First-principles data

Calculations on F on the Cl site (F_Cl) in a sheet of Cl₂Se₂Zr (doped with 25% fluorine) with WC yield an electron affinity of 4.32 eV.
With BEEF-vdW, we obtain for the Cd₂MgS₃(010) surface (Immm, no. 71) (10.7 Å slab) an electron affinity of 4.46 eV.
Calculations on the ClO₃Tl(112̄0) surface (R3m, no. 160) (11.9 Å slab) with PBEsol yield an electron affinity of 2.46 eV.
With rev-vdW-DF2, we obtain for the Br₄I₂K₂Ti(001) surface (C2/m, no. 12) (12.5 Å slab) an electron affinity of 4.85 eV.
Calculations on an ultrathin sheet of Ga₄In₂SeTe₅ (Cm, no. 8) (number of layers: 2) with r²SCAN+D3(BJ)+SOC (remark: doubtful) yield an electron affinity of 3.56 eV.
Calculations on the CoO₆Sr₂W(100) surface (I4/m, no. 87) (11.0 Å slab) with HISS (remark: not the ground state; doubtful: this k-mesh is coarse for a metal) yield an electron affinity of 3.26 eV.
With HSE06+SOC, we obtain for an ultrathin sheet of Cl₃Co an electron affinity of 4.64 eV.
Calculations on the PbSn₂Te₃(010) surface (Immm, no. 71) (9.5 Å slab) with HSE06 yield an electron affinity of 3.63 eV.
Calculations on the BeMgTe₄Zn₂(112̄0) surface (P3m1, no. 156) (10.6 Å slab) with r2SCAN yield an electron affinity of 3.00 eV.
Calculations on an ultrathin sheet of Bi₂S₃Sb₂Se₃ with PBEsol+D3(BJ) (remark: doubtful) yield an electron affinity of 4.37 eV.
Calculations on the (11-20) surface of Ga3AlN4 (R3m) (6.3 Å film) with r2SCAN yield an electron affinity of 3.73 eV.
Calculations on the Fr₂Te₃Zn₂(010) surface (C2/m, no. 12) (6.7 Å slab) with HSE06 (remark: doubtful: the cell's symmetry or starting geometry may have kept it from a lower structure) yield an electron affinity of 2.26 eV.
With HSE06, we obtain for the BeP₂(001) surface (C2/c, no. 15) (11.2 Å slab) an electron affinity of 3.49 eV.
Calculations on the AuBaSbSe₃(010) surface (P2₁/m, no. 11) (8.1 Å slab) with r²SCAN+SOC yield an electron affinity of 3.78 eV.
Calculations on a (110)-oriented slab of KNa₂Sb (approximately 8 Å thick) with PBEsol yield an electron affinity of 3.11 eV.
Calculations on a neutral Sn vacancy (V_Sn) (next to 3 S and 3 Se) in a sheet of PtS₄Se₂Sn₂ (27 atoms per supercell) with HSE12 (remark: doubtful) yield an electron affinity of 5.11 eV.
With SCAN+rVV10, we obtain for the Al₂PSb(010) surface (Pmc2₁, no. 26) (14.2 Å slab) an electron affinity of 4.06 eV.
With r2SCAN, we obtain for the Pb₄Se₃Te(100) surface (Imm2, no. 44) (12.4 Å slab) an electron affinity of 3.46 eV.
With MS2, we obtain for the AlAsGaP(112̄0) surface (P3m1, no. 156) (5.9 Å slab) an electron affinity of 4.54 eV.
Calculations on the InKTe₂(100) surface (I4/mcm, no. 140) (17.1 Å slab) with HSE06 yield an electron affinity of 3.84 eV.
With r2SCAN, we obtain for the O₈Sr₃V₂(100) surface (C2, no. 5) (8.7 Å slab) an electron affinity of 2.64 eV.
With r²SCAN+D3(BJ), we obtain for a sheet of HfPt2S2Se4 (C2/m) (2 layers) an electron affinity of 4.66 eV.
With r2SCAN, we obtain for the Cs₅CuSb₂(112̄0) surface (R3̄m, no. 166) (15.9 Å slab) an electron affinity of 1.53 eV.
With r²SCAN+D3(BJ), we obtain for an ultrathin sheet of AcOSbSe₂ (P4/nmm, no. 129) (1L) an electron affinity of 4.90 eV.
Calculations on the BiMgO₃(112̄0) surface (R3̄, no. 148) (8.4 Å slab) with HSE06 yield an electron affinity of 4.51 eV.
With PBEsol, we obtain for the Cd₃Mg₂Te₅(100) surface (I4̄m2, no. 119) (6.9 Å slab) an electron affinity of 3.66 eV.
With r2SCAN, we obtain for a (010)-oriented slab of Al₂O₇Si₂ (~12 Å thick, indexed on the ordered crystal's axes) an electron affinity of 2.44 eV.
With LDA, we obtain for the Br₄InK₃(100) surface (I4/mmm, no. 139) (9.8 Å slab) an electron affinity of 2.28 eV.
Calculations on a neutral La vacancy (V_La) in a sheet of HI₂La (64 atoms per supercell) with HSEsol yield an electron affinity of 5.37 eV.
With HSE06, we obtain for the HgS₃Zn₂(112̄0) surface (R3m, no. 160) (7.8 Å slab) an electron affinity of 3.88 eV.
With HSE12s, we obtain for the (100) surface of Ag2TeS (Cmc21) (6.7 Å film) (remark: doubtful: this k-mesh is coarse for a metal) an electron affinity of 3.97 eV.
Calculations on the (100) surface of Zn3Se2Te (I-4m2) (8.2 Å film) with HSE06 yield an electron affinity of 3.41 eV.